- silver at the Σ7 twist grain boundary on the (0001) plane of hcp ruthenium, solute coverage of 0.75 nm⁻²: RPBE (remark: the same calculation in r2SCAN missed its lab check) min. E$_{seg}$, E(most stable segregation site) − E(most stable site in bulk Ru) -0.71 eV